* tetragonal Al5Cu3Co(100) surface [I-4m2], 4.0 Å thick film: DFT-HSE06 theoretical band gap 0.00 eV
* BaIn4Sb2 [C2/m], (010) surface, 12.7 Å film: DFT-HSE06 theoretical band gap 0.00 eV
* monoclinic Cs2Ge3Te5(010) surface [C2/m], 4.3 Å thick film: AM05 theoretical band gap 0.74 eV
* monoclinic ordered In0.5Ga0.5Bi [C2/m]: DFT-r2SCAN theoretical band gap 0.00 eV
* SnPO3F [P21/c], sheet, 2 layers: DFT-HSE06 theoretical band gap 4.73 eV
* hexagonal Sn2Ga3CoSc3(10-10) surface [P-62m], 18.0 Å thick film: DFT-r2SCAN theoretical band gap 0.00 eV
* tetragonal RhRu4Ti5(101) surface [P4/mmm], 12.0 Å thick film: DFT-HSE06 theoretical band gap 0.00 eV
* monoclinic Ge2SbS3 [P2_1/m]: DFT-HSE06 theoretical band gap 0.00 eV
* hexagonal Sc2SbSe [P-6m2]: r²SCAN+SOC theoretical band gap 0.00 eV
* Sc3CuO [Cmcm], (110) surface, 9.4 Å film: HISS theoretical band gap 0.00 eV
* tetragonal Zn2Ag2Sr(100) surface [P4/nmm], 8.9 Å thick film: optB88-vdW theoretical band gap 0.00 eV
* trigonal BiMnCsCl6 [P312]: DFT-PBEsol theoretical band gap 2.37 eV
* Pb8Se5STe2 [F222]: DFT-HSE06 (remark: doubtful: the cell's symmetry or starting geometry may have kept it from a lower structure) theoretical band gap 0.67 eV
* PH4I [P4/nmm]: HSE06+D3 theoretical band gap 4.81 eV
* InGaAs2 [Pmc21], (010) surface, 7.2 Å film: DFT-PBEsol theoretical band gap 0.93 eV; vs experimental value: bulk Ga0.5In0.5As (alloy, F-43m): band gap = 0.75 eV
* monoclinic Mo10W(100) surface [C2/m], 4.8 Å thick film: DFT-HSE06 theoretical band gap 0.00 eV